optB86b-vdW on r2SCAN geometries run on cubic Al1 Rh1 (space group #221), vacancy-mediated migration of Co, at a Rh lattice site with a paired Rh vacancy, rich limits bounded by the pure elements or by spontaneously forming vacancies, no competing compounds included (remark: the same calculation in r2SCAN missed its lab check; an upper bound; diffusion in real samples may be far faster) finished: Q with thermal equilibrium vacancies (Rh-rich limit) = 5.04 eV, Q with thermal equilibrium vacancies (Al-rich limit) = 3.31 eV